{"compound": "CsLaO2", "space_group": "P63/mmc", "method": "r2SCAN", "frequency of the most intense infrared-active mode [cm⁻¹]": 188, "integrated intensity of the strongest infrared band [km/mol per formula unit]": 2195, "ΣI_IR/V (all modes) [km/mol per Å³]": 34.89, "fraction of the total IR intensity in the strongest line [%]": 74, "ω_max(Γ) without LO-TO splitting [cm⁻¹]": 431}
{"compound": "CuZn2GaS4", "space_group": "I-4", "system": "temperature: 300", "method": "Boltzmann equation in r²SCAN", "r2SCAN direction-averaged lattice thermal conductivity κ_L at room temperature [W/m-K]": 16.2}
{"compound": "Sr2AuSb", "space_group": "Fm-3m", "method": "HSE06", "static k value": 29.7}
{"compound": "CaPdAlSi", "space_group": "Cmcm", "method": "PBEsol with the coupling to phonons", "Sommerfeld coefficient [mJ/(mol K²)]": 6.59}
{"compound": "β-Hg(IO3)2", "method": "r²SCAN, of the electrons alone, at long wavelengths", "birefringence magnitude": 0.195, "refr. index": 2.098}
{"compound": "Ca2Pb", "space_group": "P63/mmc", "system": "wavelength: 300, thickness: 10", "method": "r²SCAN, for the best-conducting or the mean polarisation", "remark": "above a zero of ε1 at 0.35 eV that is too damped to count", "lowest plasmon resonance energy (max-conductivity or avg. polarization) [eV]": 11.52}
{"compound": "Na3NbO4", "space_group": "C2", "method": "r2SCAN", "calculated smallest direct gap [eV]": 4.99}
{"compound": "Ag2AuI3", "space_group": "P3m1", "method": "HSE06", "calculated energy band gap [eV]": 1.47}
{"compound": "Tl2GeF6", "space_group": "R3", "method": "HSE06", "calculated energy band gap [eV]": 5.82}
{"compound": "Li2ZrBi2", "space_group": "P-3m1", "method": "r²SCAN+rVV10", "net magnetic moment μ [Bohr magnetons per atom]": 0.00}
{"compound": "AcOBr", "space_group": "P4/nmm", "method": "G0W0 from r²SCAN", "minimum direct gap from r²SCAN-based G₀W₀ [eV]": 6.28, "offset of the smallest direct gap above the band gap in G0W0 starting from r2SCAN [eV]": 0.00}
{"compound": "KLiO", "space_group": "P63/mmc", "method": "HSE06", "calculated smallest direct gap [eV]": 4.22}
{"compound": "Ca3Rh2Ge3", "space_group": "Cmcm", "method": "r2SCAN", "rms electron velocity at the Fermi level [10⁵ m/s]": 3.96}
{"compound": "KGaAs", "space_group": "P-6m2", "method": "r2SCAN", "ρ [g/cm3]": 3.58, "energy above the lowest-energy combination of other phases [meV atom⁻¹]": 233, "atomization energy per atom [eV atom⁻¹]": 2.51, "electronic DOS g(E_F) [per eV per atom]": 0.76}
{"compound": "BiPO4", "space_group": "P3221", "method": "r²SCAN+rVV10", "net magnetic moment μ [Bohr magnetons per atom]": 0.00}
{"compound": "BaTaNbO6", "space_group": "P63", "method": "PBEsol, at 300 K with vibrations", "atomic volume at room temperature with phonon contributions (PBEsol) [Å³/atom]": 15.48}